First-principles data

cubic BaO(100) with a hexagonal WC(10-10) overlayer was studied in r2SCAN+rVV10, where its shortest nearest-neighbor distance across the interface equals 3.12 Å and its interface dipole barrier equals 2.07 eV. Within r2SCAN+rVV10, Fm-3m Ca(110) on R-3m KErTe2(10-14) is found to have a shortest nearest-neighbor distance across the interface of 3.08 Å and an interface dipole barrier of -0.14 eV.